First-principles data

| Crystal | Symmetry | Functional | Remark | Computed VBM–CBM gap [eV] |
|---|---|---|---|---|
| rhombohedral NaTbSe$_{2}$ | R$\bar{3}$m | hybrid DFT (HSE06) | 4f levels left out | 2.59 |